Crystal	Symmetry	System	Theory	Result
Al5Sb3Te3	Pm	P substituting for Te (2-fold site), 1 in 9	r2SCAN	net spin magnetic moment per cell 1 μ_B; largest atomic spin magnetic moment 0.421 μ_B
double perovskite NbAlSr$_{2}$O$_{6}$	-	-	evGW0@r²SCAN	calculated widest gap in the density of states around E$_{F}$ 5.019 eV; calculated ε(lowest unoccupied) − ε(highest occupied) 5.019 eV